A free-standing 1.32 nm diameter [110] nanowire of Ag (Fm-3m) (23 atoms per repeat) was studied in PBEsol on rescaled r2SCAN geometries (remark: not checked against measurements), where its energy per atom relative to the bulk crystal at 0 K equals 0.359 eV atom⁻¹ and its excess energy per unit nominal surface area at 0 K equals 1.13 J m-2.